Crystal; Symmetry; System; Functional; E_vac − E_CBM [eV]
Al2CuAgTe4; No. 121; (100) surface, film thickness 12.1 Å; N12; 4.14
ordered Cd0.6Hg0.4S0.2Te0.8; No. 160; (11-20) surface, film thickness 6.8 Å; r²SCAN; 3.90
ordered In0.25Ga0.5Al0.25P; No. 156; (11-20) surface, film thickness 9.8 Å; HISS; 3.66
2H-barium nickelate; -; (11-20) surface, film thickness 5.6 Å; r2SCAN+rVV10; 3.29